DFT results

According to r2SCAN+rVV10, C₂₀H₁₈F₄N₂NiO₆ (P1̄) has an n-type DOS effective mass of 4.1 mₑ, a conduction band effective density of states Nc at 300 K of 2.1e+20 cm^-3, a CB1–CB2 separation within the CBM spin channel of 0.01 eV, a separation between Ec↑ and Ec↓ of 0.02 eV, a hole effective mass mp* of 44 mₑ and a density of states effective mass of holes of 8.6 mₑ.